| Formula | Symmetry | Method | Result |
|---|---|---|---|
| CaPtAuAl5 | Imm2 | r²SCAN | nearest neighbours (Pt–Al) 2.41 Å; nearest neighbours (Au–Al) 2.48 Å; nearest neighbours (Ca–Au) 3.17 Å |
| NaCaPaS$_{4}$ | Imma, no. 74 | r2SCAN+rVV10 | nearest neighbours (Pa–S) 2.57 Å; nearest neighbours (Na–S) 2.70 Å; nearest neighbours (Ca–S) 2.80 Å |
| SrIn$_{2}$Ga | P4/nmm, no. 129 | r²SCAN | nearest neighbours (In–Ga) 2.85 Å; nearest neighbours (Sr–In) 3.23 Å |
| La$_{2}$MgWO$_{6}$ | P$\bar{1}$, no. 2 | r2SCAN+U | nearest neighbours (W–O) 2.02 Å; nearest neighbours (Mg–O) 2.04 Å; nearest neighbours (La–O) 2.41 Å |
| CaIrPdSi$_{2}$ | I$\bar{4}$m2, no. 119 | r²SCAN | nearest neighbours (Ir–Si) 2.42 Å; nearest neighbours (Pd–Si) 2.42 Å; nearest neighbours (Ca–Si) 3.15 Å |
| Sc$_{3}$As$_{2}$Te | I4/mmm, no. 139 | r²SCAN | nearest neighbours (Sc–As) 2.67 Å; nearest neighbours (Sc–Te) 2.81 Å |
| Mg$_{2}$RhIn$_{3}$ | P6$_{3}$/mmc, no. 194 | r²SCAN | nearest neighbours (Rh–In) 2.74 Å; nearest neighbours (Mg–In) 3.14 Å |
| KBiZnTe3 | P21/m | r2SCAN+rVV10 | nearest neighbours (Zn–Te) 2.63 Å; nearest neighbours (Bi–Te) 2.98 Å; nearest neighbours (K–Te) 3.54 Å |
| Hf$_{2}$Zr$_{3}$Sb$_{3}$ | P6$_{3}$/mcm, no. 193 | r²SCAN | nearest neighbours (Hf–Hf) 2.87 Å; nearest neighbours (Zr–Sb) 2.89 Å |
| Ba$_{3}$Y$_{3}$ScSe$_{8}$ | R$\bar{3}$m, no. 166 | r2SCAN+rVV10 | nearest neighbours (Sc–Se) 2.80 Å; nearest neighbours (Y–Se) 2.87 Å; nearest neighbours (Ba–Se) 3.21 Å |
| TlUS$_{3}$ | Pm$\bar{3}$m, no. 221 | r2SCAN+rVV10 | nearest neighbours (U–S) 2.58 Å; nearest neighbours (Tl–S) 3.65 Å |
| La6Mg23Ge | Fm-3m | r²SCAN | nearest neighbours (Mg–Mg) 3.00 Å; nearest neighbours (La–Ge) 3.04 Å |